Calculated properties

DD-r2SCAN run on monoclinic gallium oxide, substitutional Au on the Ga site, on Ga bonded to 6 O at 2.00 Å on average, magnetization 0 μB per cell at charge +2 and 1 μB per cell at charge +1 (remark: the host also self-traps holes; such values missed their lab check) finished: vertical emission energy for recombination of a valence band hole with the defect in charge state +1 = 0.53 eV, Franck-Condon photoionization energy for hole release from charge +2 = 3.29 eV
HISS run on wurtzite GaN (P63mc), Be on Ga's site next to Sc on Ga's site, net spin 1 μB at charge 0 and 0 μB at charge -1 (remark: such values missed their lab check) finished: photon energy of vertical emission on electron capture at charge 0, if radiative = 1.91 eV, Franck-Condon photoionization energy for hole release from charge 0 = 2.15 eV
HSE06 run on monoclinic HfO2 (P21/c), W on Hf's site next to a vacancy of Hf, net spin 0 μB at charge -2 and 1 μB at charge -3 (remark: the host also self-traps holes; such energies were too low in their lab check) finished: vertical emission energy for recombination of a valence band hole with the defect in charge state -3 = 2.97 eV, Franck-Condon photoionization energy for hole release from charge -2 = 4.91 eV
r²SCAN run on monoclinic zirconia, substitutional Pt on the Zr site, M_tot = 0 μ_B at q = -2, M_tot = 1 μ_B at q = -3 (remark: one charge is never the lowest (negative U); one charge would lose its carrier to a band; the host also self-traps holes; such energies were too low in their lab check) finished: vertical emission energy for recombination of a valence band hole with the defect in charge state -3 = 2.79 eV
HISS run on silicon-I, Bi-Se pair (Bi_Si–Se_Si), M_tot = 0 μ_B at q = +1, M_tot = 1 μ_B at q = 0 (remark: it has rearranged away from the named sites; such values missed their lab check) finished: photon energy of vertical emission on electron capture at charge +1, if radiative = 0.08 eV, vertical optical ionization energy, electron to the conduction band, initial charge state 0 = 0.17 eV, vertical emission energy for recombination of a valence band hole with the defect in charge state 0 = 1.24 eV, Franck-Condon photoionization energy for hole release from charge +1 = 1.33 eV
HISS run on α-Al2O3 (R-3c), interstitial Ta, net spin 1 μB at charge +4 and 0 μB at charge +3 (remark: the same atoms are lower as another defect; a lower electronic state was found; an unsure charge correction; such values missed their lab check) finished: photon energy of vertical emission on electron capture at charge +4, if radiative = 2.48 eV, vertical optical ionization energy, electron to the conduction band, initial charge state +3 = 6.62 eV, vertical emission energy for recombination of a valence band hole with the defect in charge state +3 = 2.82 eV, Franck-Condon photoionization energy for hole release from charge +4 = 6.97 eV
HISS run on zinc blende gallium arsenide, Sn-vacancy pair (Sn_Ga–V_Ga), M_tot = 2 μ_B at q = 0, M_tot = 1 μ_B at q = -1 (remark: such values missed their lab check) finished: photon energy of vertical emission on electron capture at charge 0, if radiative = 0.95 eV, vertical optical ionization energy, electron to the conduction band, initial charge state -1 = 1.46 eV, vertical emission energy for recombination of a valence band hole with the defect in charge state -1 = 0.25 eV, Franck-Condon photoionization energy for hole release from charge 0 = 0.77 eV
DD-r2SCAN run on wurtzite aluminum nitride, Si-vacancy pair (Si_Al–V_N), M_tot = 1 μ_B at q = +1, M_tot = 0 μ_B at q = 0 (remark: such values missed their lab check) finished: photon energy of vertical emission on electron capture at charge +1, if radiative = 1.48 eV, vertical optical ionization energy, electron to the conduction band, initial charge state 0 = 3.11 eV, vertical emission energy for recombination of a valence band hole with the defect in charge state 0 = 3.53 eV, Franck-Condon photoionization energy for hole release from charge +1 = 5.17 eV
DD-r2SCAN run on hexagonal lanthanum oxide, substitutional C on the O site, total spin moment of 1 μB in the +3 charge state and 2 μB in the +2 charge state, with a metastable structure in the +3 charge state (remark: one charge is never the lowest (negative U); such values missed their lab check) finished: photon energy of vertical emission on electron capture at charge +3, if radiative = 2.47 eV, vertical optical ionization energy, electron to the conduction band, initial charge state +2 = 4.95 eV
HISS run on alpha-quartz SiO2 (P3221), S on O's site next to Zr on Si's site, net spin 1 μB at charge +3 and 0 μB at charge +2, in a metastable form at charge +2 (remark: it has rearranged away from the named sites; an unsure charge correction; such values missed their lab check) finished: photon energy of vertical emission on electron capture at charge +3, if radiative = 5.70 eV, Franck-Condon photoionization energy for hole release from charge +3 = 3.27 eV
HSE06 run on diamond (carbon), B in an interstitial position, M_tot = 1 μ_B at q = 0, M_tot = 0 μ_B at q = -1 (remark: the same atoms are lower as another defect; may be a broken-symmetry spin state; it has rearranged away from the named sites; such energies were too low in their lab check) finished: photon energy of vertical emission on electron capture at charge 0, if radiative = 1.77 eV, vertical optical ionization energy, electron to the conduction band, initial charge state -1 = 2.60 eV, vertical emission energy for recombination of a valence band hole with the defect in charge state -1 = 2.69 eV, Franck-Condon photoionization energy for hole release from charge 0 = 3.52 eV
DD-r2SCAN run on 4H-silicon carbide, As-Cl pair (As_Si–Cl_C), h site of Si, k site of C, net magnetization 0 μB in the +2 charge state and 1 μB in the +1 charge state, +1 charge state in a metastable structure (remark: such values missed their lab check) finished: photon energy of vertical emission on electron capture at charge +2, if radiative = 0.53 eV, vertical optical ionization energy, electron to the conduction band, initial charge state +1 = 1.78 eV, vertical emission energy for recombination of a valence band hole with the defect in charge state +1 = 1.72 eV, Franck-Condon photoionization energy for hole release from charge +2 = 2.97 eV
DD-r2SCAN run on ordered Hf0.5Zr0.5O2 (Pc, No. 7), substitutional Rh on the Hf site, M_tot = 0 μ_B at q = -1, M_tot = 1 μ_B at q = -2 (remark: a lower electronic state was found; such values missed their lab check) finished: photon energy of vertical emission on electron capture at charge -1, if radiative = 0.95 eV, vertical optical ionization energy, electron to the conduction band, initial charge state -2 = 3.94 eV
DD-r2SCAN run on cubic yttrium oxide, substitutional Sc on the Y site, on Y bonded to 6 O at 2.28 Å on average, magnetization 0 μB per cell at charge 0 and 1 μB per cell at charge -1 (remark: the host also self-traps holes; such values missed their lab check) finished: vertical emission energy for recombination of a valence band hole with the defect in charge state -1 = 4.74 eV
DD-r2SCAN run on rutile tin dioxide, substitutional Y on the Sn site, M_tot = 1 μ_B at q = 0, M_tot = 0 μ_B at q = -1 (remark: such values missed their lab check) finished: photon energy of vertical emission on electron capture at charge 0, if radiative = 1.42 eV, Franck-Condon photoionization energy for hole release from charge 0 = 2.57 eV
HISS run on B4 zinc oxide, N-H pair (N_O–H_i), M_tot = 1 μ_B at q = +3, M_tot = 0 μ_B at q = +2 (remark: one charge is never the lowest (negative U); the pair isn't bound at some charges; such values missed their lab check) finished: photon energy of vertical emission on electron capture at charge +3, if radiative = 1.25 eV, Franck-Condon photoionization energy for hole release from charge +3 = 2.21 eV
DD-r2SCAN run on MgO (Fm-3m), Li on Mg's site, net spin 1 μB at charge 0 and 0 μB at charge -1 (remark: such values missed their lab check) finished: photon energy of vertical emission on electron capture at charge 0, if radiative = 5.65 eV, Franck-Condon photoionization energy for hole release from charge 0 = 2.97 eV
HISS run on zinc blende ZnS, substitutional P on the S site, M_tot = 0 μ_B at q = +1, M_tot = 1 μ_B at q = 0 (remark: a lower electronic state was found; such values missed their lab check) finished: photon energy of vertical emission on electron capture at charge +1, if radiative = 0.16 eV, Franck-Condon photoionization energy for hole release from charge +1 = 3.76 eV
HSE06 run on diamond-cubic germanium (Fd-3m, No. 227), As–vacancy pair (E center) (As_Ge–V_Ge), M_tot = 1 μ_B at q = -2, M_tot = 0 μ_B at q = -3 (remark: less sure for a partly filled level; such energies were too low in their lab check) finished: photon energy of vertical emission on electron capture at charge -2, if radiative = 0.15 eV, vertical optical ionization energy, electron to the conduction band, initial charge state -3 = 0.25 eV, vertical emission energy for recombination of a valence band hole with the defect in charge state -3 = 0.54 eV, Franck-Condon photoionization energy for hole release from charge -2 = 0.64 eV
DD-r2SCAN run on 3C-gallium phosphide, substitutional Hg on the Ga site, M_tot = 1 μ_B at q = 0, M_tot = 0 μ_B at q = -1 (remark: depends on the cell's size; such values missed their lab check) finished: photon energy of vertical emission on electron capture at charge 0, if radiative = 2.04 eV, vertical optical ionization energy, electron to the conduction band, initial charge state -1 = 2.16 eV, vertical emission energy for recombination of a valence band hole with the defect in charge state -1 = 0.19 eV, Franck-Condon photoionization energy for hole release from charge 0 = 0.31 eV
DD-r2SCAN run on β-silicon nitride (P63/m, No. 176), Hf-vacancy pair (Hf_Si–V_N), on N bonded to 3 Si at 1.73 Å on average, magnetization 1 μB per cell at charge +2 and 0 μB per cell at charge +1 (remark: one charge is never the lowest (negative U); such values missed their lab check) finished: photon energy of vertical emission on electron capture at charge +2, if radiative = 4.47 eV, Franck-Condon photoionization energy for hole release from charge +2 = 2.48 eV
HISS run on disilicon dinitride oxide (Cmc21, No. 36), substitutional vanadium on the Si site, M_tot = 0 μ_B at q = +1, M_tot = 1 μ_B at q = 0 (remark: such values missed their lab check) finished: photon energy of vertical emission on electron capture at charge +1, if radiative = 4.78 eV, vertical optical ionization energy, electron to the conduction band, initial charge state 0 = 6.74 eV, vertical emission energy for recombination of a valence band hole with the defect in charge state 0 = 0.69 eV, Franck-Condon photoionization energy for hole release from charge +1 = 2.65 eV
DD-r2SCAN run on zinc-blende InP (F-43m), interstitial In, net spin 0 μB at charge +3 and 1 μB at charge +2 (remark: such values missed their lab check) finished: photon energy of vertical emission on electron capture at charge +3, if radiative = 0.67 eV, vertical optical ionization energy, electron to the conduction band, initial charge state +2 = 1.02 eV, vertical emission energy for recombination of a valence band hole with the defect in charge state +2 = 0.46 eV, Franck-Condon photoionization energy for hole release from charge +3 = 0.81 eV
DD-r2SCAN run on zinc telluride (F-43m, No. 216), Te vacancy, M_tot = 0 μ_B at q = +2, M_tot = 1 μ_B at q = +1 (remark: one charge is never the lowest (negative U); such values missed their lab check) finished: photon energy of vertical emission on electron capture at charge +2, if radiative = 0.26 eV, vertical optical ionization energy, electron to the conduction band, initial charge state +1 = 1.85 eV, vertical emission energy for recombination of a valence band hole with the defect in charge state +1 = 0.64 eV, Franck-Condon photoionization energy for hole release from charge +2 = 2.23 eV